DFT results

At the r2SCAN level, BiU3N4 (No. 123) shows a mean Bader atomic volume of bismuth of 35.6 Å³, a mean Bader atomic volume of uranium of 17.7 Å³ and a mean Bader atomic volume of nitrogen of 11.8 Å³.
According to r2SCAN+rVV10, C16H14Cu2I2S2 (No. 2) has a mean Bader atomic volume of copper of 14.7 Å³, a mean Bader atomic volume of carbon of 11.3 Å³, a mean Bader atomic volume of hydrogen of 6.5 Å³, a mean Bader atomic volume of sulfur of 21.5 Å³ and a mean Bader atomic volume of iodine of 43.4 Å³.
At the r2SCAN level, CoNiCuGe2 (No. 51) shows a mean Bader atomic volume of cobalt of 11.1 Å³, a mean Bader atomic volume of nickel of 10.9 Å³, a mean Bader atomic volume of copper of 11.7 Å³ and a mean Bader atomic volume of germanium of 14.9 Å³.
At the r2SCAN level, Th4Pd10In21 (No. 12) shows a mean Bader atomic volume of thorium of 24.4 Å³, a mean Bader atomic volume of palladium of 21.1 Å³ and a mean Bader atomic volume of indium of 21.1 Å³.
At the r2SCAN level, VFeRuAl (No. 216) shows a mean Bader atomic volume of vanadium of 9.1 Å³, a mean Bader atomic volume of iron of 14.4 Å³, a mean Bader atomic volume of ruthenium of 20.9 Å³ and a mean Bader atomic volume of aluminum of 5.1 Å³.
At the r2SCAN level, YSc2MgGa4 (No. 166) shows a mean Bader atomic volume of yttrium of 16.1 Å³, a mean Bader atomic volume of scandium of 12.8 Å³, a mean Bader atomic volume of magnesium of 6.5 Å³ and a mean Bader atomic volume of gallium of 27.5 Å³.
According to r2SCAN, Cu5ScS4 (Immm) has a mean Bader atomic volume of copper of 12.9 Å³, a mean Bader atomic volume of scandium of 10.2 Å³ and a mean Bader atomic volume of sulfur of 20.7 Å³.
At the r2SCAN+rVV10 level, C14H20N6O8S2Zn (No. 2) shows a mean Bader atomic volume of zinc of 8.9 Å³, a mean Bader atomic volume of carbon of 9.0 Å³, a mean Bader atomic volume of oxygen of 17.3 Å³, a mean Bader atomic volume of nitrogen of 14.0 Å³, a mean Bader atomic volume of hydrogen of 3.7 Å³ and a mean Bader atomic volume of sulfur of 29.2 Å³.
At the r2SCAN level, CoPdSe4 (No. 14) shows a mean Bader atomic volume of cobalt of 11.6 Å³, a mean Bader atomic volume of palladium of 16.6 Å³ and a mean Bader atomic volume of selenium of 21.1 Å³.
At the r2SCAN+rVV10 level, Ag2HgI3Br (No. 8) shows a mean Bader atomic volume of silver of 25.1 Å³, a mean Bader atomic volume of mercury of 27.7 Å³, a mean Bader atomic volume of iodine of 43.7 Å³ and a mean Bader atomic volume of bromine of 36.6 Å³.
According to r2SCAN+U, CrTa2O5N (P1) has a mean Bader atomic volume of chromium of 7.9 Å³, a mean Bader atomic volume of tantalum of 9.2 Å³, a mean Bader atomic volume of oxygen of 12.3 Å³ and a mean Bader atomic volume of nitrogen of 13.1 Å³.
At the r2SCAN+rVV10 level, C4H8Br2O2Zn (No. 14) shows a mean Bader atomic volume of zinc of 12.9 Å³, a mean Bader atomic volume of hydrogen of 6.4 Å³, a mean Bader atomic volume of carbon of 7.8 Å³, a mean Bader atomic volume of oxygen of 11.9 Å³ and a mean Bader atomic volume of bromine of 40.4 Å³.
According to r2SCAN, Hf4C3N (No. 166) has a mean Bader atomic volume of hafnium of 11.0 Å³, a mean Bader atomic volume of carbon of 13.8 Å³ and a mean Bader atomic volume of nitrogen of 13.0 Å³.
According to r2SCAN+U+rVV10, Sr2FeO3I (P4/nmm) has a mean Bader atomic volume of strontium of 16.7 Å³, a mean Bader atomic volume of iron of 8.4 Å³, a mean Bader atomic volume of oxygen of 14.3 Å³ and a mean Bader atomic volume of iodine of 44.1 Å³.
According to r2SCAN, AgPdSe4 (No. 10) has a mean Bader atomic volume of silver of 19.5 Å³, a mean Bader atomic volume of palladium of 16.1 Å³ and a mean Bader atomic volume of selenium of 24.5 Å³.
At the r2SCAN+U level, Ca2CrTa2O8 (No. 2) shows a mean Bader atomic volume of calcium of 11.6 Å³, a mean Bader atomic volume of chromium of 12.0 Å³, a mean Bader atomic volume of tantalum of 9.5 Å³ and a mean Bader atomic volume of oxygen of 13.9 Å³.